DFT results

Q: What does MACE-MPA-0 (machine-learned potential) give for a neutral missing Nb atom (site 2 of 3) in Ti$_{4}$Nb$_{3}$ [P2$_{1}$/m] (28-atom supercell, Nb-rich conditions)?
A: The formation energy E$_{f}$ is 1.74 eV.

Q: What does rSCAN give for Ta substituting for Nb in Nb2Cr3Si [P63/mmc] (25% Ta)?
A: The density of states within about 0.4 eV of the Fermi energy is 0.519 states/eV per atom.

Task: estimate the HISS result for the (11-20) surface plane of KNaCu$_{2}$Te$_{2}$ [P-3m1] (8.8 Å thin film).
Answer: calculated lowest direct bandgap 2.834 eV

Q: What does r2SCAN+D4 give for a neutral Mg-on-Cu antisite (6-fold site) in MgCu5 [F-43m] (48-atom cell)?
A: The density of states within about 0.4 eV of the Fermi energy is 0.345 states/eV per atom.